First-principles data

PET-OMAD-S (machine-learned potential) run on V₃Zn₆Al₂Ga (C2/m, No. 12), under 6 GPa finished: softest optical mode frequency at q = 0 (negative if unstable) = 120.7 cm-1
DFT-PBEsol run on CoAg4Sn (C2/m) finished: softest optical mode frequency at q = 0 (negative if unstable) = 61.12 cm-1